Calculated properties

beta-cristobalite silica in I4̄2d, Ir_Si, 6.25% Ir substitution | GGA-PBEsol | cell spin magnetic moment: 3 Bohr magnetons | highest spin moment of any atom: 1.363 Bohr magnetons